formula  space group  case  functional  remark  surface energy [J/m²]
Mg2PtPd3(010) surface  Cmmm  6.1 Å slab  HSEsol  doubtful: it includes the strain energy of another functional's geometry  1.5